First-principles data

transition-state theory on r²SCAN+rVV10 with PBEsol's prefactor predicts that a single Cu adatom on Mo(110) with Cr in a quarter of its top layer (remark: not checked against measurements; the added element's arrangement is assumed) has a rate per path of hopping in the easiest direction (25 °C) of 8.3e+06 s⁻¹, a rate per path of hopping in the easiest direction (100 °C) of 1e+08 s⁻¹, a rate per path of hopping in the easiest direction (250 °C) of 1.7e+09 s⁻¹ and a rate per path of hopping in the easiest direction (400 °C) of 8e+09 s⁻¹. transition-state theory on rev-vdW-DF2 with r²SCAN+rVV10's prefactor gives one Ru atom adsorbed on (2×1)-O/W(110) with 1/2 ML O at 3-fold hollow sites (remark: the same calculation in r2SCAN+rVV10 missed its lab check on barriers; the adatom is metastable, as it's lower once it enters or rearranges the surface) a rate per path of hopping in the easiest direction (25 °C) of 9.6e-06 s⁻¹, a rate per path of hopping in the easiest direction (100 °C) of 0.034 s⁻¹, a rate per path of hopping in the easiest direction (250 °C) of 380 s⁻¹ and a rate per path of hopping in the easiest direction (400 °C) of 66000 s⁻¹. transition-state theory on RPBE with PBEsol's prefactor predicts that an adsorbed Mo monomer on a pseudomorphic Cu double layer on Rh(111) (remark: not checked against measurements; the adatom is metastable, as it's lower once it enters or rearranges the surface; functionals disagree on its spin; the added element's arrangement is assumed; only a scale, as the barrier is under 3 kT) has a rate per path of hopping in the easiest direction (25 °C) of 6.1e+12 s⁻¹, a rate per path of hopping in the easiest direction (100 °C) of 6.3e+12 s⁻¹, a rate per path of hopping in the easiest direction (250 °C) of 6.5e+12 s⁻¹ and a rate per path of hopping in the easiest direction (400 °C) of 6.7e+12 s⁻¹. transition-state theory on PBEsol with r²SCAN+rVV10's prefactor gives one adsorbed Au atom on an Cu(111) substrate (remark: the same calculation in r2SCAN+rVV10 missed its lab check on barriers; only a scale, as the barrier is under 3 kT) a rate per path of hopping in the easiest direction (25 °C) of 1e+11 s⁻¹, a rate per path of hopping in the easiest direction (100 °C) of 1.6e+11 s⁻¹, a rate per path of hopping in the easiest direction (250 °C) of 2.9e+11 s⁻¹ and a rate per path of hopping in the easiest direction (400 °C) of 3.9e+11 s⁻¹. transition-state theory on r²SCAN+rVV10 with PBEsol's prefactor gives an isolated W adatom on Ru(0001) with 25% Sn in the top layer (remark: not checked against measurements; the slab's magnetism may be an artefact; the added element's arrangement is assumed) a rate per path of hopping in the easiest direction (25 °C) of 1.4e-21 s⁻¹, a rate per path of hopping in the easiest direction (100 °C) of 7.1e-15 s⁻¹, a rate per path of hopping in the easiest direction (250 °C) of 3e-07 s⁻¹ and a rate per path of hopping in the easiest direction (400 °C) of 0.0051 s⁻¹. transition-state theory on RPBE with rev-vdW-DF2's prefactor predicts that a single F adatom on bare tetragonal W2N(001), of the β-Mo2N type (remark: the same calculation in r2SCAN+rVV10 missed its lab check on barriers; the surface is metastable, as it has a lower form) has a rate per path of hopping in the easiest direction (25 °C) of 7.5 s⁻¹, a rate per path of hopping in the easiest direction (100 °C) of 1700 s⁻¹, a rate per path of hopping in the easiest direction (250 °C) of 840000 s⁻¹ and a rate per path of hopping in the easiest direction (400 °C) of 2.6e+07 s⁻¹. transition-state theory on RPBE gives a lone copper atom on cobalt (0001) carrying 25% of a monolayer of nitrogen (remark: not checked against measurements; the added element's arrangement is assumed; only a scale, as the barrier is under 3 kT) a rate per path of hopping in the easiest direction (250 °C) of 2.5e+11 s⁻¹ and a rate per path of hopping in the easiest direction (400 °C) of 4.5e+11 s⁻¹. transition-state theory on PBEsol with r²SCAN+rVV10's prefactor predicts that an isolated Cu adatom on Ta(110) with 25% Si in the top layer (remark: not checked against measurements; the added element's arrangement is assumed) has a rate per path of hopping in the easiest direction (25 °C) of 8.9 s⁻¹, a rate per path of hopping in the easiest direction (100 °C) of 2000 s⁻¹, a rate per path of hopping in the easiest direction (250 °C) of 910000 s⁻¹ and a rate per path of hopping in the easiest direction (400 °C) of 2.8e+07 s⁻¹.